[scalar-relativistic Hartree-Fock] isolated neutral Ni–Ga diatomic system, lowest-energy state found, zero impact parameter, as a function of c.m. collision energy (remark: not checked against measurements): distance of closest approach at 3 eV = 1.872 Å, distance of closest approach at 10 eV = 1.531 Å, distance of closest approach at 30 eV = 1.263 Å, distance of closest approach at 100 eV = 0.997 Å, distance of closest approach at 300 eV = 0.773 Å, distance of closest approach at 1000 eV = 0.546 Å
[scalar-relativistic MP2] isolated neutral Se–Hg diatomic system, lowest-energy state found, zero impact parameter, as a function of c.m. collision energy (remark: not checked against measurements): distance of closest approach at 1 eV = 2.019 Å, distance of closest approach at 3 eV = 1.877 Å, distance of closest approach at 10 eV = 1.668 Å, distance of closest approach at 30 eV = 1.440 Å, distance of closest approach at 100 eV = 1.175 Å, distance of closest approach at 300 eV = 0.942 Å
[scalar-relativistic ωB97M-V] isolated neutral Sn–I diatomic system, lowest-energy state found, zero impact parameter, as a function of c.m. collision energy (remark: not checked against measurements): distance of closest approach at 1000 eV = 0.740 Å, distance of closest approach at 3000 eV = 0.532 Å
[scalar-relativistic CCSD(T)] isolated neutral Ca–Y diatomic system, lowest-energy state found, zero impact parameter, as a function of c.m. collision energy (remark: not checked against measurements; less sure, as one determinant describes the pair poorly): distance of closest approach at 1 eV = 2.587 Å, distance of closest approach at 3 eV = 2.191 Å
[scalar-relativistic ωB97M-V] isolated neutral Cl–Sc diatomic system, lowest-energy state found, zero impact parameter, as a function of c.m. collision energy (remark: not checked against measurements): distance of closest approach at 1000 eV = 0.4625 Å, distance of closest approach at 3000 eV = 0.3012 Å
[scalar-relativistic CCSD(T)] an isolated pair of neutral Fe and As atoms, lowest electronic state found, head-on collision, by centre-of-mass energy (remark: not checked against measurements; less sure, as one determinant describes the pair poorly): distance of closest approach at 100 eV = 1.006 Å
[scalar-relativistic Hartree-Fock] isolated neutral Ni–Br diatomic system, lowest-energy state found, zero impact parameter, as a function of c.m. collision energy (remark: not checked against measurements): distance of closest approach at 1000 eV = 0.576 Å, distance of closest approach at 3000 eV = 0.3999 Å
[scalar-relativistic CCSD(T)] an isolated pair of neutral Re and Pb atoms, lowest electronic state found, head-on collision, by centre-of-mass energy (remark: not checked against measurements; lacks spin-orbit coupling, which matters here): distance of closest approach at 1 eV = 2.125 Å, distance of closest approach at 3 eV = 2.025 Å, distance of closest approach at 10 eV = 1.831 Å, distance of closest approach at 100 eV = 1.301 Å